Simulation summary

Task: estimate the DFT (LDA) result for ZrVS4 (P2/m).
Answer: net moment 0.16 μB/atom

Q: What does DFT-r2SCAN give for FePtNi (I4mm) (+1.6% biaxial strain in the (110) plane)?
A: The net moment is 1.40 μB/atom.

Q: What does DFT-r2SCAN give for tetragonal ScFeCo2C (#123)?
A: The net moment is 0.39 μB/atom.

Q: What does PBEsol+SOC give for NiTaF6 (Fm-3m)?
A: The net moment is 0.14 μB/atom.

Task: estimate the DFT (LDA) result for tetragonal MnCo2AuN (#123) (on the lattice of MnCo2CuN).
Answer: net moment 0.70 μB/atom

Q: What does DFT-HSE06 give for tetragonal SmOsGe3 (#107)?
A: The net moment is 1.13 μB/atom.

Task: estimate the rVV10 result for tetragonal CuFeSe2 (copper iron selenide) (#115) (on the lattice of MnFeSe2).
Answer: net moment 0.69 μB/atom

Q: What does DFT (LDA) give for Ba2CaRuO6 (I4/m) (remark: not the ground state)?
A: The net moment is 0.15 μB/atom.

Q: What does revTPSS give for L21 MnCo2Ti (on the lattice of MnCo2Sn) (remark: doubtful)?
A: The net moment is 1.26 μB/atom.

Q: What does DFT-r2SCAN give for LaEuPo2 (P4/mmm)?
A: The net moment is 1.75 μB/atom.

Task: estimate the SOGGA result for tetragonal CoPd3 (#123) (+2% biaxial strain in the (001) plane, other dimensions held).
Answer: net moment 0.75 μB/atom
Experiment gives unstrained CoPd3 (phase not stated) a saturation moment per atom of 0.84 μB.

Q: What does optB88-vdW give for VPd3 (Pm-3m) (+2.4% biaxial strain in the (111) plane, other dimensions held) (remark: not the ground state)?
A: The net moment is 0.33 μB/atom.

Task: estimate the DFT-r2SCAN result for B2 TiCo (Pm-3m) (+2.25% shear strain between [001] and [110]).
Answer: net moment 0.43 μB/atom

Q: What does TM give for hexagonal Y3NiLi2Al3 (#189)?
A: The net moment is 0.10 μB/atom.

Q: What does DFT-HSE06 give for SmAs2O4Br (P4/mmm)?
A: The net moment is 0.62 μB/atom.

Task: estimate the DFT-HSE06 result for Ba2SrRuO6 (I4/m) (-1.5% biaxial strain in the (001) plane) (remark: not the ground state).
Answer: net moment 0.20 μB/atom

Task: estimate the DFT-HSE06 result for cubic Co4Hf3V (#229).
Answer: net moment 0.67 μB/atom

Task: estimate the HISS result for tetragonal GdVO4 (gadolinium vanadate) (#125) (-2% uniaxial strain along [110]).
Answer: net moment 1.17 μB/atom

Task: estimate the DFT-HSE06 result for tetragonal EuFeGe3 (#107).
Answer: net moment 1.81 μB/atom

Q: What does PBEsol+U give for trigonal LaMnBiO6 (#149) (remark: not the ground state)?
A: The net moment is 0.33 μB/atom.

Q: What does DFT (LDA) give for tetragonal TaFePtPd (#119)?
A: The net moment is 0.40 μB/atom.

Task: estimate the DFT-PBEsol result for cubic PtCo3 (#221).
Answer: net moment 1.39 μB/atom

Q: What does LDA+SOC give for tetragonal Co4Ni5 (#139)?
A: The net moment is 1.04 μB/atom.

Task: estimate the DFT-HSE06 result for Mn3ZnC (Pm-3m) (+1.2% biaxial strain in the (110) plane).
Answer: net moment 2.21 μB/atom
Measurements on unstrained Mn3ZnC (perovskite, Pm-3m) find a saturation moment per atom of 0.948 μB (printed per Mn atom).